Computed values

IrGe4 (P3121), Ir-site Bi, 1 out of 6 / HSE06 hybrid DFT (remark: doubtful: it includes the strain energy of another functional's geometry) / substitution energy E_sub 4.47 eV
Ga2SeS (Pmn2_1, orthorhombic) / r2SCAN+D3(BJ) / unit-cell parameter a 3.669 angstrom / unit-cell parameter b 15.89 angstrom / c-axis lattice parameter 6.349 angstrom
W2Mo5 (I4/mmm, tetragonal) / EAM (force field) / atomic volume 15.8 Å³ per atom
Sc2TiGa9 (P4/mmm, tetragonal), neutral vacant Ga site (Va_{Ga}) (site 2 of 4), 24-atom simulation cell, with respect to the elemental phases / DFT (PBEsol) / ΔE_f 0.82 eV
Ta2Si (I4/mcm), Ag substituting for Ta, 1 in 16 / r2SCAN+rVV10 / substitution energy E_sub 2.35 eV
Hf3PtCu2Zn3 (P-62m, hexagonal) / GAM (remark: doubtful: it includes the strain energy of another functional's geometry) / formation energy from the elements -0.16 eV atom⁻¹
(010) Cu2InSe2S surface (Cc, monoclinic), t_film = 11.7 Å / DFT (PBEsol) / E_surf 0.52 J/m2
Ru2CuAl3 (P4/mmm) / HSE06 hybrid DFT / density of states N(E) averaged over approximately E_F ± 0.4 eV 0.216 states/eV per atom
MoCrC (P3m1, trigonal) / HSE06 hybrid DFT (remark: doubtful: it includes the strain energy of another functional's geometry) / formation energy from the elements 0.33 eV atom⁻¹
Sc2VAsO8 (I-4m2, tetragonal) / HSE06 hybrid DFT / G_H 63.18 GPa / modulus of elasticity (Hill average) 167.6 GPa / C11 268.7 GPa / C12 67.95 GPa / C13 114.4 GPa / C33 346.0 GPa
Sn3SiGe4 (Amm2, orthorhombic), neutral Ge on the Si site (Ge_{Si}), 32-atom host supercell / r2SCAN meta-GGA / density of states N(E) averaged over approximately E_F ± 0.4 eV 0.073 states/eV per atom
MgVI4 (P2/m, monoclinic), two-dimensional structure, number of layers: 1 / HSE06+D3 / maximum atom-resolved spin moment 2.683 Bohr magnetons
Sn4PbGe3Se2Te6 (Pm, monoclinic) / PBE0 (remark: doubtful: it includes the strain energy of another functional's geometry) / formation energy referenced to the R3m phases of Sn2Ge2SeTe3 and Sn2Pb2SeTe3 -0.666 meV atom⁻¹
Sc6FeZn5 (C2/m, monoclinic), Lu incorporated on the Sc sublattice (Lu_{Sc}) (next to 1 Fe, 6 Sc and 7 Zn), 1 of 12 replaced / DFT (PBEsol) / substitution energy E_sub 0.19 eV
Cd2HgMg2S4Se (Imm2, orthorhombic) / r2SCAN meta-GGA / mean separation ⟨d⟩ between mercury and its 6 closest neighbors 2.791 angstrom
(100) Sr2CuCrO3S surface (P4/nmm, tetragonal), t_film = 9.7 Å / HSE06 hybrid DFT / theoretical band gap 2.05 eV
ScTiIr (P31m), neutral Sc vacancy, 27-atom cell, from the pure elements / r2SCAN meta-GGA / ΔE_f 3.52 eV
Ta3TeI7 (P6_3mc, hexagonal) / r2SCAN+D3(BJ) / m_e* 0.96 m_e
NbMo2Al8 (C2/m), (100) surface, 4.5 Å film / r2SCAN meta-GGA / density of states N(E) averaged over approximately E_F ± 0.2 eV 0.420 states/eV per atom
TiWN (I41md), (110) surface, 4.5 Å film / PBEsol+DMFT / long-time d-shell moment in the paramagnet (maximum over sites) 0.106 Bohr magnetons / max. d-shell μ_inst 1.506 Bohr magnetons / quasi-particle mass in units of the bare band mass 1.069
Fe2P2O7, (010) slab, ≈12 Å thick, Fe → Sn substitution at the outermost Fe sites / WC / maximum atom-resolved spin moment 3.524 Bohr magnetons
Ca2Ru3O8 (P1, triclinic), Ir incorporated on the Ru sublattice (Ir_{Ru}) (site 2 of 3), 1 of 6 replaced / SCAN (remark: doubtful: it includes the strain energy of another functional's geometry) / substitution energy E_sub 1.20 eV
MnPd14Ga (P4/mmm, tetragonal), neutral interstitial H atom (H_{i}), 32-atom host supercell / DFT (PBEsol) / density of states N(E) averaged over approximately E_F ± 0.4 eV 1.133 states/eV per atom / electron spin polarization in an energy window around E_F 3.42 % / net μ_spin per cell 10.17 Bohr magnetons / maximum atom-resolved spin moment 3.899 Bohr magnetons
SrRhF6 (R-3m, rhombohedral), neutral F self-interstitial (F_{i}), 24-atom host supercell / r2SCAN meta-GGA / net μ_spin per cell 2 Bohr magnetons / maximum atom-resolved spin moment 0.619 Bohr magnetons
Ti4Cu2Al3Pt (Amm2) / PET-OMat-S (machine-learned potential) / atomic volume 15.0 Å³ per atom
SrAg2GeS4 (I222, orthorhombic), Na incorporated on the Ag sublattice (Na_{Ag}), 1 of 8 replaced / HSE06 hybrid DFT / substitution energy E_sub -1.66 eV
MgY2Ag, (110) slab, ≈10 Å thick, Ag → Au substitution at the outermost Ag sites / DFT (PBEsol) / WF 3.62 eV
Pt2Cu5Ge (Pbam) / r2SCAN+SOC / density of states N(E) averaged over approximately E_F ± 0.4 eV 0.317 states/eV per atom
Sc2Zn3Si (Fmmm), neutral Zn vacancy (site 2 of 2), 36-atom cell, from the pure elements / HSE06 hybrid DFT (remark: doubtful: it includes the strain energy of another functional's geometry) / ΔE_f 1.26 eV
In2TeS4 (I4/m), neutral In vacancy, 28-atom cell / vdW-DF2 / net μ_spin per cell 2.999 Bohr magnetons / maximum atom-resolved spin moment 0.347 Bohr magnetons
LaCoIn5 (P4/mmm), Pd substituting for Co, 1 in 4 / HSEsol / density of states N(E) averaged over approximately E_F ± 0.4 eV 0.365 states/eV per atom
Li2MgTiO4 (I-4m2, tetragonal) / r2SCAN+D3(BJ)-ATM (remark: doubtful) / m_e* 0.80 m_e